- SO3 (sulfur(VI) oxide) (P2_1/c, #14): Boltzmann equation in r2SCAN+rVV10 share of the lattice thermal conductivity that is tunnelling between modes at 300 K by the Boltzmann equation in r2SCAN 8.56 %, ratio of the best direction's lattice thermal conductivity to the worst's at 300 K by the Boltzmann equation in r2SCAN 5.64, lattice thermal conductivity in its worst direction at 300 K by the Boltzmann equation in r2SCAN 0.93 W/(m K), mean width of the phonons, as a share of their frequency, at 300 K by the Boltzmann equation in r2SCAN 3.32 %, mean lattice thermal conductivity in r2SCAN with dispersion forces at 300 K 2.38 W/(m K)